compound & system & theory & remark & result \\
\hline
orthorhombic (Pca2_1) Hf$_{0.5}$Zr$_{0.5}$O$_2$(001) ferroelectric capacitor with Ti-terminated TiN(111) electrodes at zero bias & 8 cation planes thick, ordered alloy, rock-salt TiN strained to fit the film, single domain, polarization counted from cubic fluorite, with Sn in place of all the outermost cations at its top interface, polarized away from the top interface, planes counted from the interface that the polarization points away from & r2SCAN+rVV10 & not checked against measurements; an interface reacted; the film became distorted at an interface & average Bader charge of the cations in cation plane 1 1.46 e; average Bader charge of the cations in cation plane 2 2.67 e; average Bader charge of the cations in cation plane 3 2.68 e; average Bader charge of the cations in cation plane 4 2.67 e; average Bader charge of the cations in cation plane 5 2.67 e; average Bader charge of the cations in cation plane 6 2.65 e \\
short-circuited Pt(110)/ZrO$_2$(100)/Pt(110) capacitor with a tetragonal (P42/nmc) film & 8 cation planes thick, clamped to the polar phase's lattice, pseudocubic indices, fourfold axis in the plane along the polar phase's long axis, fcc Pt strained to fit the film, abrupt single-domain model, planes counted from an interface, mean of both sides & r2SCAN+rVV10 & not checked against measurements; the electrode is strained by up to 5.3%; an electrode reconstructed & average Bader charge of the cations in cation plane 1 2.56 e; average Bader charge of the cations in cation plane 2 2.68 e; average Bader charge of the cations in cation plane 3 2.68 e; average Bader charge of the cations in cation plane 4 2.68 e \\
wurtzite Al$_{0.67}$Sc$_{0.33}$N(0001) capacitor with short-circuited Pt(111) electrodes & 8 cation planes thick, ordered alloy with zigzag chains of the rarer cation, fcc Pt strained to fit the film, abrupt single-domain model, polarized from bottom to top, with one added N atom in the layer of cation plane 2 from the bottom, one per 55 Å², neutral cell, planes counted from the interface that the polarization points away from & r2SCAN+rVV10 & not checked against measurements & average Bader charge of the cations in cation plane 1 2.23 e; average Bader charge of the cations in cation plane 2 2.22 e; average Bader charge of the cations in cation plane 3 2.23 e; average Bader charge of the cations in cation plane 4 2.23 e; average Bader charge of the cations in cation plane 5 2.23 e; average Bader charge of the cations in cation plane 6 2.23 e \\
wurtzite AlN(0001) capacitor with Ru(0001) electrodes under short-circuit boundary conditions & 8 cation planes thick, hcp Ru strained to fit the film, abrupt single-domain model, with 1/3 N added for each outermost cation at its top interface, polarized away from the top interface, planes counted from the interface that the polarization points away from & r2SCAN+rVV10 & not checked against measurements & average Bader charge of the cations in cation plane 1 2.39 e; average Bader charge of the cations in cation plane 2 2.40 e; average Bader charge of the cations in cation plane 3 2.40 e; average Bader charge of the cations in cation plane 4 2.40 e; average Bader charge of the cations in cation plane 5 2.40 e; average Bader charge of the cations in cation plane 6 2.40 e \\
a shorted capacitor of tetragonal (P4mm) PbTiO3 (001) on SrO-ended SrRuO3(001) and under Ir(001) & 17 cation planes thick, ending in TiO2, cubic perovskite SrRuO3 and fcc Ir strained to fit the film, abrupt single-domain model, polarized away from the top interface, planes counted from the interface that the polarization points away from & r2SCAN+rVV10 & not checked against measurements & average Bader charge of the cations in cation plane 1 2.21 e; average Bader charge of the cations in cation plane 2 1.44 e; average Bader charge of the cations in cation plane 3 2.30 e; average Bader charge of the cations in cation plane 4 1.43 e; average Bader charge of the cations in cation plane 5 2.30 e; average Bader charge of the cations in cation plane 6 1.43 e \\
orthorhombic (Pca2_1) HfO$_2$(001) ferroelectric capacitor with Ti-terminated TiN(111) electrodes at zero bias & 8 cation planes thick, rock-salt TiN strained to fit the film, abrupt single-domain model, polarization counted from cubic fluorite, with 1/2 O removed and 1/2 F added for each outermost cation at its top interface, polarized away from the top interface, planes counted from the interface that the polarization points away from & r2SCAN+rVV10 & not checked against measurements & average Bader charge of the cations in cation plane 1 2.14 e; average Bader charge of the cations in cation plane 2 2.65 e; average Bader charge of the cations in cation plane 3 2.66 e; average Bader charge of the cations in cation plane 4 2.66 e; average Bader charge of the cations in cation plane 5 2.66 e; average Bader charge of the cations in cation plane 6 2.65 e \\
Mo/o-Hf$_{0.5}$Zr$_{0.5}$O$_2$/Mo stack in short circuit ((001)-oriented Pca2_1 film, (110)-oriented metal) & 8 cation planes thick, ordered alloy, bcc Mo strained to fit the film, abrupt single-domain model, polarization counted from cubic fluorite, with W in place of the metal of the electrode's first plane at its top interface, polarized toward the top interface, planes counted from the interface that the polarization points away from & r2SCAN+rVV10 & not checked against measurements & average Bader charge of the cations in cation plane 1 2.46 e; average Bader charge of the cations in cation plane 2 2.67 e; average Bader charge of the cations in cation plane 3 2.67 e; average Bader charge of the cations in cation plane 4 2.67 e; average Bader charge of the cations in cation plane 5 2.67 e; average Bader charge of the cations in cation plane 6 2.67 e \\
wurtzite Al$_{0.86}$B$_{0.14}$N(0001) capacitor with short-circuited Mo(111) electrodes & 8 cation planes thick, ordered alloy with zigzag chains of the rarer cation, bcc Mo strained to fit the film, abrupt single-domain model, planes counted from the interface that the polarization points away from & r2SCAN+rVV10 & not checked against measurements & average Bader charge of the cations in cation plane 1 2.36 e; average Bader charge of the cations in cation plane 2 2.36 e; average Bader charge of the cations in cation plane 3 2.36 e; average Bader charge of the cations in cation plane 4 2.36 e; average Bader charge of the cations in cation plane 5 2.36 e; average Bader charge of the cations in cation plane 6 2.36 e \\
shorted ferroelectric capacitor whose IrO$_2$(110) electrodes meet the P4mm BaTiO$_3$(001) film with their O planes & 11 cation planes thick, ending in BaO, rutile IrO2 strained to fit the film, single domain, polarity named as it started, planes counted from the interface that the polarization points away from & r2SCAN+rVV10 & not checked against measurements; the film didn't stay uniform, so its phase and any polarization are only the starting ones; an interface reacted & average Bader charge of the cations in cation plane 1 1.58 e; average Bader charge of the cations in cation plane 2 2.23 e; average Bader charge of the cations in cation plane 3 1.56 e; average Bader charge of the cations in cation plane 4 2.29 e; average Bader charge of the cations in cation plane 5 1.56 e; average Bader charge of the cations in cation plane 6 2.29 e \\
tetragonal (P4mm) BaTiO$_3$(001) sandwiched between short-circuited Cr(001) electrodes & 17 cation planes thick, ending in BaO, bcc Cr strained to fit the film, started as one domain, polarity named as it started, planes counted from the interface that the polarization points away from & r2SCAN+rVV10 & not checked against measurements; the film split into two opposed domains, so its polarization and field are only means & average Bader charge of the cations in cation plane 1 1.44 e; average Bader charge of the cations in cation plane 2 2.19 e; average Bader charge of the cations in cation plane 3 1.56 e; average Bader charge of the cations in cation plane 4 2.24 e; average Bader charge of the cations in cation plane 5 1.56 e; average Bader charge of the cations in cation plane 6 2.26 e \\
wurtzite Al$_{0.67}$Sc$_{0.33}$N(0001) capacitor with short-circuited Mo(110) electrodes & 8 cation planes thick, ordered alloy with zigzag chains of the rarer cation, bcc Mo strained to fit the film, abrupt single-domain model, with Sc in place of all the outermost cations at its top interface, polarized away from the top interface, planes counted from the interface that the polarization points away from & r2SCAN+rVV10 & not checked against measurements & average Bader charge of the cations in cation plane 1 1.73 e; average Bader charge of the cations in cation plane 2 2.19 e; average Bader charge of the cations in cation plane 3 2.22 e; average Bader charge of the cations in cation plane 4 2.22 e; average Bader charge of the cations in cation plane 5 2.22 e; average Bader charge of the cations in cation plane 6 2.22 e \\
wurtzite Ga$_{0.67}$Sc$_{0.33}$N(0001) capacitor with short-circuited W(110) electrodes & 8 cation planes thick, ordered alloy with zigzag chains of the rarer cation, bcc W strained to fit the film, single domain, planes counted from the interface that the polarization points away from & r2SCAN+rVV10 & not checked against measurements; an interface reacted & average Bader charge of the cations in cation plane 1 1.43 e; average Bader charge of the cations in cation plane 2 1.69 e; average Bader charge of the cations in cation plane 3 1.70 e; average Bader charge of the cations in cation plane 4 1.70 e; average Bader charge of the cations in cation plane 5 1.70 e; average Bader charge of the cations in cation plane 6 1.70 e \\